Compound, Space group, System, Functional, Remark, Result
Zr₃Hf₄C₇, R3̄m, "neutral Zr vacancy (site 2 of 2), 42-atom cell", DFT-HSE06, -, DOS within ~0.4 eV of E_F 0.219 states/eV per atom
Rh₃Ti₄, R3̄, "neutral Rh-on-Ti antisite defect (next to 7 Rh and 1 Ti), 28-atom cell", r²SCAN+D3(BJ)-ATM, -, DOS within ~0.4 eV of E_F 0.924 states/eV per atom
GaCo₂Fe, Fm3̄m, "Ti incorporated on the Ga sublattice, 1 in 8", DFT-r2SCAN, doubtful, DOS within ~0.4 eV of E_F 0.403 states/eV per atom; spin polarisation near the Fermi level -7.49 %; net spin magnetization integrated over the cell 41.39 μ_B; largest local magnetic moment (spin contribution) 3.023 μ_B
Pt₂LaGe, Pnma, -, optPBE-vdW, -, DOS within ~0.4 eV of E_F 0.367 states/eV per atom
CaMg14Hf, P4/mmm, "neutral Mg vacancy (site 2 of 5), 32-atom cell", DFT-PBEsol, -, DOS within ~0.4 eV of E_F 0.596 states/eV per atom
Mo₄VSi₃, I4/mcm, -, DFT (LDA), -, DOS within ~0.4 eV of E_F 0.638 states/eV per atom
AgCa₂, Pnma, "neutral Ca-on-Ag antisite defect, 24-atom cell", optPBE-vdW, -, DOS within ~0.4 eV of E_F 0.915 states/eV per atom
InTe, Fm-3m, "Ge substituting for In, 1 in 16", DFT-HSE06, -, DOS within ~0.4 eV of E_F 0.384 states/eV per atom
VCaB₄, P6/mmm, "Ti incorporated on the vanadium sublattice, 1 in 4", DFT-r2SCAN, -, DOS within ~0.4 eV of E_F 0.318 states/eV per atom
Sn₂MnSbO₈, Cmmm, "Al incorporated on the Sn sublattice, 1 in 4", DFT-r2SCAN, -, DOS within ~0.4 eV of E_F 0.070 states/eV per atom; spin polarisation near the Fermi level 90.82 %; net spin magnetization integrated over the cell 7 μ_B; largest local magnetic moment (spin contribution) 3.434 μ_B
Cu₄AuAg₃Pt₆, P1, -, DFT-r2SCAN, -, DOS within ~0.4 eV of E_F 0.540 states/eV per atom; enthalpy of mixing ΔH_mix from the C2/m end members Pt₃Ag₂Cu₂ and Pt₃Au₂Cu₂ -2.434 meV/atom
Rh2AgGa2, P4/mbm, "neutral Ag vacancy, 30-atom cell", DFT-HSE06, -, DOS within ~0.4 eV of E_F 0.295 states/eV per atom
CaIr2Sn2, P4/nmm, "neutral Ir vacancy (4-fold site), 30-atom cell", DFT-HSE06, -, DOS within ~0.4 eV of E_F 0.394 states/eV per atom
Al₃Cu₂, P3̄m1, "Hg incorporated on the Al sublattice (11-fold site), 1 in 18", DFT-PBEsol, -, DOS within ~0.4 eV of E_F 0.272 states/eV per atom
Mg₃Sr₄, P6/mmm, "neutral Sr vacancy (8-fold site), 42-atom cell", DFT-r2SCAN, -, DOS within ~0.4 eV of E_F 1.003 states/eV per atom
In₃Ru₂Sc₃, P31m, "neutral Ru-on-Sc antisite defect, 24-atom cell", DFT-PBEsol, -, DOS within ~0.4 eV of E_F 0.733 states/eV per atom
AlCo₂YC, Cmcm, "Rh incorporated on the Co sublattice, 1 in 12", DFT-HSE06, -, DOS within ~0.4 eV of E_F 0.357 states/eV per atom
La2AgCu3As4, P-4m2, "neutral Cu vacancy (4-fold site), 30-atom cell", SOGGA, -, DOS within ~0.4 eV of E_F 0.220 states/eV per atom
Ga6N5Sb, Pm, "neutral Cu interstitial, 24-atom cell", DFT (LDA), -, DOS within ~0.4 eV of E_F 0.101 states/eV per atom
bismuth oxytelluride, I4/mmm, "H incorporated on the O sublattice, 25% H", DFT-r2SCAN, "doubtful: the average over energy may be far from the value at the Fermi level itself, and can even change the other way", DOS within ~0.4 eV of E_F 0.326 states/eV per atom
titanium(IV) telluride, P6₃mc, "S incorporated on the Te sublattice (site 1 of 2), 1 in 16", optPBE-vdW, -, DOS within ~0.4 eV of E_F 0.526 states/eV per atom
ZnPtCoMn, F4̄3m, "Au incorporated on the Co sublattice, 1 in 8", DFT-PBEsol, -, DOS within ~0.4 eV of E_F 0.588 states/eV per atom; spin polarisation near the Fermi level 23.23 %; largest local magnetic moment (spin contribution) 3.248 μ_B
VNb₂ZrN₄, Pmm2, "W incorporated on the Nb sublattice (site 1 of 2), 1 in 8", DFT-HSE06, -, DOS within ~0.4 eV of E_F 0.274 states/eV per atom
GaRh₃Sc₂, P3̄m1, "neutral Rh vacancy (next to 3 Ga and 5 Sc), 36-atom cell", DFT-HSE06, -, DOS within ~0.4 eV of E_F 0.259 states/eV per atom